Calculated properties

MgNaAs(001) surface (P4/nmm, #129), 7.2 Å thin film by PBE => ionisation energy 3.02 eV
PdCoFe₂ (P4/mmm, #123) by PBE => lowest zone-centre optic mode frequency (negative when imaginary) 112.5 cm^-1